Simulation summary

| compound | case | theory | remark | proportion of carriers residing in layer 1 from the bottom for a total sheet electron density of 1×10¹³ cm⁻² | proportion of carriers residing in layer 2 from the bottom for a total sheet electron density of 1×10¹³ cm⁻² | proportion of carriers residing in layer 3 from the bottom for a total sheet electron density of 1×10¹³ cm⁻² | proportion of carriers residing in layer 1 from the bottom for a total sheet electron density of 3×10¹³ cm⁻² | proportion of carriers residing in layer 2 from the bottom for a total sheet electron density of 3×10¹³ cm⁻² | proportion of carriers residing in layer 3 from the bottom for a total sheet electron density of 3×10¹³ cm⁻² |
|---|---|---|---|---|---|---|---|---|---|
| 3L MoS2 (AbA-BcB-CaC) | stacking listed bottom to top, anions in uppercase, symmetric dual-gate doping, electronic temperature 300 K, fixed atomic positions | rev-vdW-DF2 with spin-orbit coupling | not checked against measurements | 0.41 | 0.42 | 0.17 | 0.40 | 0.38 | 0.22 |
| a 3-layer stack of WS2 in AbA CaC AbA stacking | sites lettered from the bottom, anions in capitals, doped by two symmetric gates, carriers at 300 K, atoms held fixed | rev-vdW-DF2 with spin-orbit coupling | not checked against measurements | 0.24 | 0.52 | 0.24 | 0.27 | 0.45 | 0.27 |
| 3-layer H-MoTe2 slab in the AbA/CaC/AbA configuration | stacking listed bottom to top, anions in uppercase, symmetric dual-gate doping, electronic temperature 300 K, fixed atomic positions | LDA | not checked against measurements | 0.24 | 0.53 | 0.24 | 0.26 | 0.49 | 0.26 |
| AbA/CaC/AbA-stacked 3-layer MoSe2 | stacking listed bottom to top, anions in uppercase, symmetric dual-gate doping, electronic temperature 300 K, fixed atomic positions | LDA | not checked against measurements | 0.24 | 0.52 | 0.24 | 0.26 | 0.49 | 0.26 |